* TiW4 (space group C2/m): WC near-Fermi-level density of states (DOS, window half-width ≈ 0.2 eV) 0.630 states/eV per atom